O vacancy near the Al2O3/As-terminated In0.5Ga0.5As(001) interface, 1.8 Å into the amorphous Al2O3 from interface 1, the upper As-terminated (001) face of In0.5Ga0.5As against Al2O3, total charge +2, reaction: H in the O vacancy + H on a nearby anion → the vacancy + H2 / HSE06 (remark: one path at one site in one model; the H2 is bound to the site; the reactants have a lower arrangement; not checked against measurements) / Ea,fwd 0.56 eV / energy difference between final and initial states, E_f − Ei 0.23 eV
V_O defect in the interface region of a-Al2O3 on a-SiO2, 0.9 Å into the amorphous SiO2 from interface 1, total charge 0, reaction: Si-Si + a free H atom → Si• + H-Si, or a bridge of H / r²SCAN+rVV10 (remark: one path at one site in one model; the start is hardly a minimum; the reactants have a lower arrangement; not checked against measurements) / Ea,fwd 0.00 eV / energy difference between final and initial states, E_f − Ei -0.38 eV